{"compound": "clean (110) surface of tungsten in comparison with amorphous SiO2 bearing 4.1 OH per square nanometer", "system": "initial uptake of (ethylcyclopentadienyl)(pyrrolyl)ruthenium with no inhibitor, precursor gas at 10 Pa", "method": "transition-state theory on rev-vdW-DF2//r2SCAN+rVV10 (no better than guessing on published processes)", "remark": "this method missed its lab check on sticking probabilities; first steps on ideal surfaces, not a film's selectivity; one patch of a glass that a learned potential made; the slab has a lower form; this approach missed its lab check on selectivity; uptake on SiO2 is rough; uptake on W(110) may be too high", "log10 of the uptake rate ratio of W(110) to SiO2 at 250 °C": 5.6, "log10 of the uptake rate ratio of W(110) to SiO2 at 350 °C": 4.8}